Simulation summary

At the r²SCAN+rVV10 level, tetragonal Sr2MgO2Te (P4/mmm, tetragonal) shows a shear modulus of 51 GPa and a Young's modulus of 123 GPa. According to r²SCAN+rVV10, Tl4Ti3S14 (C2/c) has a shear modulus of 11 GPa and a Young's modulus of 30 GPa. According to r²SCAN+rVV10, GaCl3 (R-3) has a shear modulus of 13 GPa and a Young's modulus of 32 GPa. According to r2SCAN, monoclinic VMoAl3Si (C2, monoclinic) has a shear modulus of 83 GPa and a Young's modulus of 210 GPa. According to r2SCAN, triclinic Cs8Zr4Ti12O35Te (P1, triclinic) has a shear modulus of 26 GPa and a Young's modulus of 66 GPa. At the r2SCAN level, trigonal Sc9Zr4Re23 (P31m, trigonal) shows a shear modulus of 73 GPa and a Young's modulus of 198 GPa. According to r²SCAN+rVV10, trigonal Y7Bi3Te6 (P-31m, trigonal) has a shear modulus of 28 GPa and a Young's modulus of 68 GPa. According to r2SCAN, triclinic LiCaYMg3N4 (P1, triclinic) has a shear modulus of 94 GPa and a Young's modulus of 223 GPa.